Computed values

According to PET-OMat-S (machine-learned potential), orthorhombic Ni5SnAs2 (space group Immm) has a lowest zone-center optical phonon frequency (negative if imaginary) of 84.76 cm^-1.